First-principles data

Q: What does r2SCAN give for Mn replacing Al at the Σ11(113)[1-10] symmetric tilt GB of L1_2-Al3Sc (substituting for Al 2.6 Å from the boundary plane, one solute atom per 1.11 nm²) (remark: not checked against measurements)?
A: The energy change on moving the solute from a substitutional site in bulk Al3Sc to the segregation site is 0.10 eV.